Calculated properties

Crystal, Symmetry, Method, ΔE_mix vs. Ibam BeCl2 and Ibam BeBr2 [meV atom⁻¹]
BeBrCl, Ima2, PBEsol+D3, 2.738